polar o-Hf0.5Zr0.5O2 with 12.5% of the cations replaced by Ho and 3.12% of the O sites left vacant as compensation, stress-free, one quasi-random Hf14Zr14Ho4O62 cell, single domain, axis 1 the long one and 3 along the polarization as counted from fluorite by DFT-r2SCAN (remark: not checked against measurements) → piezoelectric stress constant e31 -0.24 C/m², piezoelectric stress constant e32 -1.09 C/m², piezoelectric stress constant e15 0.16 C/m², piezoelectric stress constant e24 0.71 C/m²